- Zn4SSe3 [P3m1], -0.5% biaxial strain in the (0001) plane: DFT (r2SCAN) unit-cell parameter a 3.932 angstrom, length of lattice vector c 13.02 angstrom, density 5.054 g/cm³, average distance from each atom to its closest neighbor 2.400 angstrom, shortest S–X distance (X in the first shell) 2.336 angstrom, longest S bond length in the first coordination shell 2.380 angstrom
- Ni3Au2Bi [P-6m2]: optB88-vdW E_f 0.18 eV atom⁻¹